DFT results

BiSbSe3(201) surface (#62)
functional: r2SCAN+rVV10
surface energy σ: 0.30 J/m2

ZrTaSb(101) surface (#62)
functional: r²SCAN
surface energy σ: 1.53 J/m2

Er2GaSe(010) surface (#63)
functional: r2SCAN+rVV10
surface energy σ: 0.72 J/m2

Ba3In2O6(101) surface (#139)
functional: r²SCAN
surface energy σ: 0.77 J/m2

Sr3W2O9(113) surface (#15)
functional: r²SCAN
surface energy σ: 0.56 J/m2

NaFe2Mo2O8(OH)·H2O (Cm), (010) surface
functional: r²SCAN
surface energy σ: 0.62 J/m2

HgGa4As4Se(0001) surface (#160)
functional: r2SCAN+rVV10
surface energy σ: 0.75 J/m2

Rh5Pt2(107) surface (#139)
functional: r²SCAN
surface energy σ: 2.07 J/m2

Mn3Pt7 (C2/m), (201) surface
functional: r²SCAN
surface energy σ: 2.03 J/m2

Zr5Pb3(11-22) surface (#193)
functional: r²SCAN
surface energy σ: 1.38 J/m2

pilsenite (Bi4Te3), (10-17) face
functional: DFT-LDA
surface energy σ: 0.39 J/m2

Ba2YInTe5(061) surface (#36)
functional: r²SCAN
remark: may be polar
surface energy σ: 0.42 J/m2

HoNiCu4(11-21) surface (#187), NSP calculation
functional: r²SCAN
surface energy σ: 1.65 J/m2

LaSc3Te6 (P21/m), (10-2) surface
functional: r2SCAN+rVV10
remark: perhaps lowered by a distortion
surface energy σ: 0.62 J/m2

BaMnTe2(001) surface (#62)
functional: r2SCAN+rVV10
surface energy σ: 0.51 J/m2

Cu6Sn5 (C2/c), (11-2) surface
functional: r²SCAN
surface energy σ: 0.92 J/m2

Fe6BC(111) surface (#26)
functional: r²SCAN
surface energy σ: 2.42 J/m2

RbTl2Sn2(103) surface (#139)
functional: r2SCAN+rVV10
surface energy σ: 0.49 J/m2

Pb2B2O5 (P1), (011) surface
functional: r²SCAN
surface energy σ: 0.60 J/m2

ordered In0.5Al0.5Sb(102) surface (#122)
functional: r²SCAN
surface energy σ: 0.54 J/m2

Nb4ZnSi(211) surface (#124)
functional: r²SCAN
surface energy σ: 2.41 J/m2

Hf4NbC4(310) surface (#87)
functional: r²SCAN
surface energy σ: 2.02 J/m2

Na2HgF6(001) surface (#58)
functional: r²SCAN
surface energy σ: 0.34 J/m2

TlCl (Pm-3m), (100) surface
functional: r²SCAN
remark: may be polar
surface energy σ: 0.97 J/m2

NiTeO4(11-1) surface (#14)
functional: r²SCAN
surface energy σ: 1.03 J/m2

Bi2IrO6(210) surface (#136)
functional: r²SCAN
remark: perhaps lowered by a distortion
surface energy σ: 0.58 J/m2

Sc4GaTe (Pnma), (100) surface
functional: r²SCAN
surface energy σ: 1.08 J/m2

KInSe2(110) surface (#122)
functional: r²SCAN
surface energy σ: 0.35 J/m2

Ti6Co7Al16 (Fm-3m), (210) surface
functional: r²SCAN
surface energy σ: 2.15 J/m2

ZnGa2GeN4 (I-42m), (102) surface
functional: r²SCAN
surface energy σ: 2.03 J/m2

Sc3HfSi8 (Pmm2), (102) surface
functional: r²SCAN
surface energy σ: 1.43 J/m2

Ag2InGaS4 (I-4), (110) surface
functional: r²SCAN
surface energy σ: 0.76 J/m2